First-principles data

Pd5AgSi [P4/mmm]
functional: MS-PBEl
computed band gap: 0.00 eV

TaC (tantalum(IV) carbide) [P-62m]
functional: TM
computed band gap: 0.00 eV